First-principles data

PBEsol + Landauer transport predicts that H at the Σ11(113)[1-10] STGB in bcc Mo (interstitial solute, areal density 3.04 nm⁻²) (remark: the same calculation in r2SCAN missed its lab check on pure metals' clean boundaries; may not be converged) has a specific resistance added to the clean boundary's of 0.011 fΩ m², a specific resistance of 0.828 fΩ m², a mean electron reflection probability of 51.0 % and a Landauer conductance per area of 0.6163 ×10¹⁵ S/m².